First-principles data

a-InGaZnO4 at a low density of 5.24 g/cm³, O atom (bonded to 2 In and 1 Ga at 1.90 to 2.12 Å), quenched structure 4, no defects; r2SCAN with semicore states (remark: such values missed their lab check; a learned potential made the glass); ¹⁷O quadrupole coupling constant (C_Q): 3.60 MHz